DFT results

According to ωB97M-V with measured sublimation enthalpies, the reaction Ir(EtCp)(CO)2(g) + 1/2 O3(g) → Ir(s) + cyclo[C(CHCH3)CHCHCHCH](g) + 2 CO(g) + 1/2 O2(g) + 1/2 H2O(g) (remark: this method missed its lab check) has an enthalpy of reaction at 298 K of -0.28 eV.
At the CCSD(T) with measured sublimation enthalpies level, the reaction RuCl4(g) + Si2H6(g) → Ru(s) + 2 SiCl2(g) + 3 H2(g) shows an enthalpy of reaction at 298 K of -3.15 eV.
At the ωB97M(2) with measured sublimation enthalpies level, the reaction Mo(PhMe)2(g) + 14 H2O(g) → Mo(s) + 14 CO(g) + 22 H2(g) (remark: the same calculation in ωB97M-V missed its lab check) shows an enthalpy of reaction at 298 K of 16.93 eV.
At the ωB97M-V with measured sublimation enthalpies and rev-vdW-DF2's formation energy of the solid level, the reaction Co(acac)2(g) + 2 SiH4(g) → CoSi2(s) + CH3CHCHC(CH3)O(g) + CH3CCH(g) + HCHO(g) + CO(g) + 3 H2(g) + H2O(g) (acac: acetylacetonate) (remark: this method missed its lab check) shows an enthalpy of reaction at 298 K of 1.79 eV.
According to ωB97M-V with measured sublimation enthalpies and rev-vdW-DF2's formation energy of the solid, the reaction RhH(PF3)4(g) + AlH3(N(CH3)3)(g) → RhAl(s) + N(CH3)3(g) + 4 PF3(g) + 2 H2(g) (remark: this method missed its lab check) has an enthalpy of reaction at 298 K of -0.48 eV.
At the ωB97M(2) with measured sublimation enthalpies and rev-vdW-DF2's formation energy of the solid level, the reaction 7/3 Al(CH3)3(g) + TiF4(g) → TiAl(s) + 4/3 AlF3(g) + 7/2 C2H6(g) (remark: the same calculation in ωB97M-V missed its lab check) shows an enthalpy of reaction at 298 K of -2.43 eV.
At the ωB97M-V with measured sublimation enthalpies and rev-vdW-DF2's formation energy of the solid level, the reaction Ti(N(CH3)2)2Cl2(g) + 3 SiH2I2(g) → TiSi2(s) + 2 CH3NCH2(g) + SiCl2(g) + 4 H2(g) + 6 I(g) (remark: this method missed its lab check) shows an enthalpy of reaction at 298 K of 12.95 eV.
According to CCSD(T) with measured sublimation enthalpies and rev-vdW-DF2's formation energy of the solid, the reaction MoF5(g) + 13/2 SiH2Cl2(g) → MoSi2(s) + 13/4 SiCl4(g) + 5/4 SiF4(g) + 13/2 H2(g) has an enthalpy of reaction at 298 K of -9.94 eV.
According to ωB97M(2) with measured sublimation enthalpies and rev-vdW-DF2's formation energy of the solid, the reaction Ni(Me-amd)2(g) + 2 SiH3N(CH3)2(g) → NiSi2(s) + 2 HMe-amd(g) + 2 CH3NCH2(g) + 3 H2(g) (HMe-amd: N,N'-dimethylacetamidine, Me-amd: N,N'-dimethylacetamidinate) (remark: the same calculation in ωB97M-V missed its lab check) has an enthalpy of reaction at 298 K of 0.84 eV.
According to ωB97M(2) with measured sublimation enthalpies, the reaction Rh(C2H4)2(acac)(g) + 9/4 HCHO(g) → Rh(s) + 7/2 C2H4(g) + 17/4 CO(g) + 11/4 H2(g) (acac: acetylacetonate) (remark: the same calculation in ωB97M-V missed its lab check) has an enthalpy of reaction at 298 K of 2.48 eV.
According to ωB97M(2) with measured sublimation enthalpies and rev-vdW-DF2's formation energy of the solid, the reaction IrH(PF3)4(g) + 5/2 [AlI3]2(g) + 13 H2(g) → IrAl(s) + 4 AlF3(g) + 4 PH3(g) + 15 HI(g) (remark: the same calculation in ωB97M-V missed its lab check) has an enthalpy of reaction at 298 K of 8.63 eV.
At the CCSD(T) with measured sublimation enthalpies level, the conversion of gas-phase Pt(PF<sub>3</sub>)<sub>4</sub> to solid elemental platinum and 4 equiv of PF<sub>3</sub> gas shows an enthalpy of reaction at 298 K of 1.70 eV.
At the ωB97M(2) with measured sublimation enthalpies and rev-vdW-DF2's formation energy of the solid level, the reaction Ni(PF3)4(g) + 2 Al(CH3)2Cl(g) + 3/2 H2(g) → NiAl(s) + Al(CH3)Cl2(g) + 4 PF3(g) + 3 CH4(g) (remark: the same calculation in ωB97M-V missed its lab check) shows an enthalpy of reaction at 298 K of 0.88 eV.
According to CCSD(T) with measured sublimation enthalpies and rev-vdW-DF2's formation energy of the solid, the reaction Ti(N(CH3)2)2Cl2(g) + 13 AlH(CH3)2(g) → Al3Ti(s) + 2 Al(N(CH3)2)(CH3)2(g) + 6 Al(CH3)3(g) + 2 Al(CH3)2Cl(g) + 13/2 H2(g) has an enthalpy of reaction at 298 K of -7.09 eV.
According to CCSD(T) with measured sublimation enthalpies and rev-vdW-DF2's formation energy of the solid, the reaction Ni(PF3)4(g) + 1/2 Si2Cl6(g) + 3/2 H2(g) → NiSi(s) + 4 PF3(g) + 3 HCl(g) has an enthalpy of reaction at 298 K of 2.87 eV.
According to ωB97M-V with measured sublimation enthalpies, the reaction 1/4 [CuCl]4(g) + 1/2 N2H4(g) → Cu(s) + 1/2 NHNH(g) + HCl(g) (remark: this method missed its lab check) has an enthalpy of reaction at 298 K of 0.62 eV.